- LaCo3O6 in C2/m: r2SCAN+U rms displacement at 298 K (O, a) 0.064 Å, rms displacement at 298 K (O, b) 0.064 Å, rms displacement at 298 K (O, c) 0.072 Å
- MgZnSe2 in I-42d: r2SCAN+rVV10 rms displacement at 298 K (Mg, c) 0.120 Å, rms displacement at 298 K (Mg, perpendicular to c) 0.118 Å, rms displacement at 298 K (Zn, c) 0.116 Å, rms displacement at 298 K (Zn, perpendicular to c) 0.119 Å, rms displacement at 298 K (Se, c) 0.106 Å, rms displacement at 298 K (Se, perpendicular to c) 0.105 Å
- Ba6Te3SeS2 in C2/m: r2SCAN+rVV10 rms displacement at 298 K (Ba, a) 0.109 Å, rms displacement at 298 K (Ba, b) 0.110 Å, rms displacement at 298 K (Ba, c) 0.109 Å, rms displacement at 298 K (Te, a) 0.111 Å, rms displacement at 298 K (Te, b) 0.112 Å, rms displacement at 298 K (Te, c) 0.108 Å
- CaPtSn in Pnma: r²SCAN rms displacement at 298 K (Ca, a) 0.099 Å, rms displacement at 298 K (Ca, b) 0.100 Å, rms displacement at 298 K (Ca, c) 0.099 Å, rms displacement at 298 K (Pt, a) 0.096 Å, rms displacement at 298 K (Pt, b) 0.088 Å, rms displacement at 298 K (Pt, c) 0.092 Å
- Ba3Mn2IrO9 in R-3m: r2SCAN+U rms displacement at 298 K (Ba, c) 0.098 Å, rms displacement at 298 K (Ba, perpendicular to c) 0.079 Å, rms displacement at 298 K (Mn, c) 0.060 Å, rms displacement at 298 K (Mn, perpendicular to c) 0.062 Å, rms displacement at 298 K (Ir, c) 0.056 Å, rms displacement at 298 K (Ir, perpendicular to c) 0.065 Å
- BiCuO3 in P21/c: r²SCAN rms displacement at 298 K (Bi, a) 0.091 Å, rms displacement at 298 K (Bi, b) 0.091 Å, rms displacement at 298 K (Bi, c) 0.091 Å, rms displacement at 298 K (Cu, a) 0.085 Å, rms displacement at 298 K (Cu, b) 0.078 Å, rms displacement at 298 K (Cu, c) 0.100 Å
- Ca2Cu2HfS5 in C2/m: r²SCAN rms displacement at 298 K (Ca, a) 0.111 Å, rms displacement at 298 K (Ca, b) 0.092 Å, rms displacement at 298 K (Ca, c) 0.153 Å, rms displacement at 298 K (Cu, a) 0.111 Å, rms displacement at 298 K (Cu, b) 0.117 Å, rms displacement at 298 K (Cu, c) 0.109 Å
- Ba3MgPt2O9 in P-3m1: r²SCAN rms displacement at 298 K (Ba, c) 0.074 Å, rms displacement at 298 K (Ba, perpendicular to c) 0.074 Å, rms displacement at 298 K (Mg, c) 0.075 Å, rms displacement at 298 K (Mg, perpendicular to c) 0.076 Å, rms displacement at 298 K (Pt, c) 0.050 Å, rms displacement at 298 K (Pt, perpendicular to c) 0.051 Å
- SrLaCuTe2S in Cmcm: r2SCAN+rVV10 rms displacement at 298 K (S, a) 0.106 Å, rms displacement at 298 K (S, b) 0.099 Å, rms displacement at 298 K (S, c) 0.086 Å
- CsMnCl3 in R-3m: r2SCAN+U+rVV10 rms displacement at 298 K (Cs, c) 0.171 Å, rms displacement at 298 K (Cs, perpendicular to c) 0.146 Å, rms displacement at 298 K (Mn, c) 0.110 Å, rms displacement at 298 K (Mn, perpendicular to c) 0.126 Å, rms displacement at 298 K (Cl, c) 0.141 Å, rms displacement at 298 K (Cl, perpendicular to c) 0.141 Å
- beta-LiVO(PO4): r2SCAN+U rms displacement at 298 K (Li, a) 0.144 Å, rms displacement at 298 K (Li, b) 0.125 Å, rms displacement at 298 K (Li, c) 0.113 Å, rms displacement at 298 K (V, a) 0.066 Å, rms displacement at 298 K (V, b) 0.059 Å, rms displacement at 298 K (V, c) 0.061 Å
- BaSrAg2Te2F2 in P4mm: r²SCAN rms displacement at 298 K (Ag, c) 0.152 Å, rms displacement at 298 K (Ag, perpendicular to c) 0.167 Å, rms displacement at 298 K (Ba, c) 0.121 Å, rms displacement at 298 K (Ba, perpendicular to c) 0.097 Å, rms displacement at 298 K (Sr, c) 0.123 Å, rms displacement at 298 K (Sr, perpendicular to c) 0.106 Å
- Ba4Hf3O10 in I4/mmm: r²SCAN rms displacement at 298 K (Ba, c) 0.076 Å, rms displacement at 298 K (Ba, perpendicular to c) 0.084 Å, rms displacement at 298 K (Hf, c) 0.058 Å, rms displacement at 298 K (Hf, perpendicular to c) 0.053 Å, rms displacement at 298 K (O, c) 0.091 Å, rms displacement at 298 K (O, perpendicular to c) 0.096 Å
- Cs2Ba3Cu2Sb2S10 in C2/m: r2SCAN+rVV10 rms displacement at 298 K (S, a) 0.148 Å, rms displacement at 298 K (S, b) 0.113 Å, rms displacement at 298 K (S, c) 0.120 Å
- C4H3AgN2O in P2_1/c: r2SCAN+rVV10 rms displacement at 298 K (O, a) 0.179 Å, rms displacement at 298 K (O, b) 0.167 Å, rms displacement at 298 K (O, c) 0.125 Å, rms displacement at 298 K (N, a) 0.134 Å, rms displacement at 298 K (N, b) 0.138 Å, rms displacement at 298 K (N, c) 0.106 Å
- Cs2LiMnO4 in Cmc2_1: r2SCAN+U rms displacement at 298 K (Mn, a) 0.094 Å, rms displacement at 298 K (Mn, b) 0.120 Å, rms displacement at 298 K (Mn, c) 0.106 Å, rms displacement at 298 K (O, a) 0.129 Å, rms displacement at 298 K (O, b) 0.156 Å, rms displacement at 298 K (O, c) 0.134 Å